Calculated properties

| compound | space group | functional | bulk modulus K [GPa] |
|---|---|---|---|
| VMn2Ni9 | P4/mmm | r2SCAN | 201 |
| Mg2Pd3Si2 | No. 160 | r2SCAN | 121 |
| TaNbMoRh | P4mm | r2SCAN | 237 |
| VCoAs | Pnma | r2SCAN | 171 |
| TaAuAl2 | No. 123 | r2SCAN | 163 |
| H-type La2Si2O7 | - | r2SCAN | 124 |
| Ba2Pd2Zn3 | No. 12 | r2SCAN | 54 |
| Y2PtAg | No. 11 | r2SCAN | 88 |